Compound; Space group; System; Functional; Remark; Highest zone-center phonon frequency [cm-1]
NbPt; P4/nmm; -; DFT-PBEsol; without LO-TO splitting; 237
C2Cl16Si6; P-1; pressurized to 3 GPa; HSE06+D3(BJ); without LO-TO splitting; 928
AlCa2Pt2; Immm; -; PET-OMat-S (machine-learned potential); without LO-TO splitting; 339
Mg4SeTe4Zn; I-4m2; -; PET-OMAD-S (machine-learned potential); without LO-TO splitting; 292
Al3Pt2; P-3m1; ε = +2.4% along [0001], all other strain components zero; PET-OMat-S (machine-learned potential); without LO-TO splitting; 317
Ga2InMg3Pd2Ru; Amm2; -; PET-MAD-S 1.6 (machine-learned potential); without LO-TO splitting; 281
MgNi2Ta; P4/mmm; -; SevenNet-l3i5 (machine-learned potential); without LO-TO splitting; 228
CaO4Sb2; I4/mmm; -; DFT-PBEsol; without LO-TO splitting; 778
BiSb3Y4; Cmmm; -; PET-OMat-S (machine-learned potential); without LO-TO splitting; 170
hexagonal close-packed Lu; -; uniaxial [11-20] strain of -0.75%; SevenNet-l3i5 (machine-learned potential); without LO-TO splitting; 94
C14H24N2NiO15P4; C2/c; at 1.5 GPa; r2SCAN+rVV10; without LO-TO splitting; 3384
Al2Hf2Ir2MnNi; P-4m2; -; DFT-PBEsol; without LO-TO splitting; 321
Bi5InSr2; Cmmm; -; rVV10; without LO-TO splitting; 116
O4PbSr2; P21/c; -; MACE-MPA-0 (machine-learned potential); without LO-TO splitting; 611
MnAgCuAl; F-43m; -; DFT-PBEsol; without LO-TO splitting; 255
CdHg2MgSe4; Pmm2; -; PET-OMAD-S (machine-learned potential); without LO-TO splitting; 274